1. non-crystalline In–Ge–Te–S (18 at.% In, 31 at.% Ge, 10 at.% Te and 41 at.% S): r2SCAN+rVV10 (remark: a learned potential made the glass) electronic dielectric constant 11.2, relative permittivity ε<sub>r</sub> (static) 24.5